DFT results

Task: estimate the hybrid DFT (HSE06) result for ordered SnSe$_{0.75}$S$_{0.25}$ (No. 8) (remark: doubtful: it includes the strain energy of another functional's geometry).
Answer: energy of mixing from SnSe and SnS in the Cmcm structure 1.260 meV/atom